SrPbCdO2Cl2 (space group Cm), neutral Sr vacancy, 28-atom cell, from the pure elements
functional: r²SCAN
ΔE_f: 8.8 eV

CaMg14Zr (space group P-6m2), neutral vacant Mg site (Va_Mg) (next to 1 Ca, 10 Mg and 1 Zr), relative to the pure elements, supercell of 32 atoms
functional: rSCAN
remark: doubtful: it includes the strain energy of another functional's geometry
ΔE_f: 0.6 eV

Ti3W5 (space group C2/m), neutral vacant W site (Va_W) (next to 2 Ti and 12 W), 24-atom simulation cell, Ti-rich chemical potentials
functional: GGA-PBEsol
ΔE_f: 4.3 eV

Ba3Fe2O9Sc (space group P-3m1), neutral Sc-on-Ba antisite defect (Sc_Ba) (site 2 of 2), relative to the pure elements, supercell of 30 atoms
functional: OFR2
remark: doubtful: it includes the strain energy of another functional's geometry
ΔE_f: -1.1 eV

AsCd4P2Rb (space group R-3m), neutral interstitial H (H_i), relative to the pure elements, supercell of 32 atoms
functional: PET-OMat-S (machine-learned potential)
ΔE_f: 0.6 eV

In2AlP2As (space group Cm), neutral Al vacancy (next to 1 As and 3 P), 36-atom cell, from the pure elements
functional: HSE
remark: doubtful: it includes the strain energy of another functional's geometry
ΔE_f: 4.2 eV

PdTiZn2 (space group F-43m), neutral vacant Zn site (Va_Zn) (next to 4 Pd and 4 Zn), relative to the pure elements, supercell of 32 atoms
functional: r²SCAN
ΔE_f: 2.1 eV

CaGe2PdRh (space group I-4m2), neutral vacant Rh site (Va_Rh), relative to the pure elements, supercell of 25 atoms
functional: r²SCAN
ΔE_f: 1.5 eV

Ag2FePd9 (space group P4/mmm), neutral interstitial H (H_i), relative to the pure elements, supercell of 24 atoms
functional: PET-OMat-S (machine-learned potential)
ΔE_f: -0.2 eV

Ir2LaTa2 (space group I4/mmm), neutral vacant La site (Va_La), relative to the pure elements, supercell of 25 atoms
functional: TM
remark: doubtful: it includes the strain energy of another functional's geometry
ΔE_f: 4.9 eV

NiO10Se2V2 (space group P-1), neutral vacant O site (Va_O) (site 5 of 5), relative to the pure elements, supercell of 30 atoms
functional: r2SCAN+rVV10
ΔE_f: 3.6 eV

MgS2Se2Zn3 (space group Pm), neutral vacant S site (Va_S) (next to 4 Zn), relative to the pure elements, supercell of 32 atoms
functional: LDA
remark: doubtful: it includes the strain energy of another functional's geometry
ΔE_f: 5.0 eV

MoNi3 (space group Pm-3n), neutral Ni vacancy, 32-atom cell, Ni-rich
functional: r2SCAN+rVV10
ΔE_f: 1.5 eV

GeMnSc (space group P31m), neutral interstitial C (C_i), relative to the pure elements, supercell of 27 atoms
functional: r²SCAN
ΔE_f: 0.5 eV

SiW2 (space group I4/mcm), neutral vacant W site (Va_W), 24-atom simulation cell, Si-rich chemical potentials
functional: revTPSS
remark: doubtful: it includes the strain energy of another functional's geometry
ΔE_f: 2.1 eV

TaV2Fe3 (space group P4/mmm), neutral V vacancy, 24-atom cell, from the pure elements
functional: GGA-PBEsol
remark: doubtful: the cells may be in different spin or electronic states, so their differences needn't come from the stated change
ΔE_f: 2.9 eV

Al2Ca2Se5 (space group P-3m1), neutral Se self-interstitial (Se_i), relative to the pure elements, supercell of 36 atoms
functional: optB88-vdW
remark: doubtful: it includes the strain energy of another functional's geometry
ΔE_f: 2.0 eV

Y3MnAl3Ge2 (space group P-62m), neutral Y vacancy, 27-atom cell, from the pure elements
functional: GGA-PBEsol
remark: not the ground state
ΔE_f: 3.5 eV

filled beta-Mn-type Mo3NNi2, neutral vacant Ni site (Va_Ni), relative to the pure elements, supercell of 24 atoms
functional: HSE
remark: doubtful: it includes the strain energy of another functional's geometry
ΔE_f: 2.4 eV

TaWMo14 (space group P4/mmm), neutral Mo vacancy (site 1 of 5), 32-atom cell, from the pure elements
functional: r²SCAN
ΔE_f: 3.6 eV

As5Ga6Sb (space group P3m1), neutral vacant Ga site (Va_Ga) (site 6 of 6), relative to the pure elements, supercell of 36 atoms
functional: MACE-MPA-0+D3(BJ) (machine-learned potential)
ΔE_f: 2.8 eV

Sr2CaCu2 (space group P4/mbm), neutral Ca vacancy, 30-atom cell, from the pure elements
functional: r2SCAN+SOC
remark: doubtful: it includes the strain energy of another functional's geometry
ΔE_f: 0.7 eV

Ba4Ni (space group Fdd2), neutral Ba self-interstitial (Ba_i), 30-atom simulation cell, Ni-rich chemical potentials
functional: r²SCAN
ΔE_f: 1.3 eV

Hf3PtSe8 (space group C2/m), neutral vacant Hf site (Va_Hf) (site 1 of 2), relative to the pure elements, supercell of 36 atoms
functional: r2SCAN+D3(BJ)
ΔE_f: 7.0 eV

AgAs2CsSi (space group C2/m), neutral vacant Ag site (Va_Ag), relative to the pure elements, supercell of 30 atoms
functional: r²SCAN
ΔE_f: 0.9 eV

RbMg4Sb3 (space group P4/mmm), neutral Rb vacancy, 32-atom cell, from the pure elements
functional: HSE
remark: doubtful: it includes the strain energy of another functional's geometry
ΔE_f: 2.9 eV

BaLaAgS3 (space group C2/m), neutral Ba-on-La antisite, 36-atom cell, from the pure elements
functional: HSE
remark: doubtful: it includes the strain energy of another functional's geometry
ΔE_f: 2.7 eV

HgSSe2Zn2 (space group Pm), neutral Hg-on-S antisite defect (Hg_S) (next to 3 Hg and 1 Zn), relative to the pure elements, supercell of 24 atoms
functional: HSE
remark: doubtful: it includes the strain energy of another functional's geometry
ΔE_f: 2.7 eV

Nb2NiPt (space group P4/mmm), neutral vacant Pt site (Va_Pt), relative to the pure elements, supercell of 32 atoms
functional: BEEF-vdW
remark: doubtful: it includes the strain energy of another functional's geometry
ΔE_f: 3.4 eV

Al3CoSn2Zr3 (space group P31m), neutral Co-on-Sn antisite defect (Co_Sn), relative to the pure elements, supercell of 27 atoms
functional: MACE-MPA-0 (machine-learned potential)
ΔE_f: -0.1 eV

ordered Sn0.5Ge0.5Se2 (space group Pc), neutral Se-on-Sn antisite defect (Se_Sn), relative to the pure elements, supercell of 36 atoms
functional: GGA-PBEsol
remark: doubtful: it relaxed to a cell whose proportions differ from the given one's by over 8%
ΔE_f: 2.1 eV

Al6CuNi3Ru2 (space group P4mm), neutral Ni-on-Cu antisite defect (Ni_Cu), relative to the pure elements, supercell of 48 atoms
functional: GGA-PBEsol
ΔE_f: -0.8 eV